Simulation summary

formula & symmetry & case & functional & result \\
\hline
ordered InTa$_{0.5}$Nb$_{0.5}$O$_{4}$ & P2 & - & OFR2 & volume 12.1 Å³/atom \\
ordered CrS$_{1.5}$Se$_{0.5}$ & P3m1 & - & RPA@r²SCAN & ΔH$_{f}$ -0.73 eV atom⁻¹ \\
Sn3Ge2Si7 & Cm & -1.2% uniaxial strain along [001] & PET-OMat-S (machine-learned potential) & strain-induced change in total energy 0.865 meV/atom; uniaxial stress σ (positive in tension) -0.896 GPa \\
Li$_{7}$Cu & Fm$\bar{3}$m & - & WC & computed electronic band gap 0.00 eV \\
Ge2SeTe & - & sheet & hybrid DFT (HSE06) & CBM depth below vacuum 3.53 eV \\
ordered TiRhAs$_{0.25}$P$_{0.75}$ & P$\bar{4}$3m & - & PET-OMAD-S (machine-learned potential) & ΔH$_{f}$ -0.98 eV atom⁻¹ \\
Hf$_{2}$TiPd$_{4}$As$_{4}$ & Pm & - & DFT-PBEsol & volume 17.0 Å³/atom \\
TiGe & Cmmm & on the lattice of TiSi & DFT (LDA) & min. optical phonon freq. at Γ (imag. as negative) 111.5 cm⁻¹ \\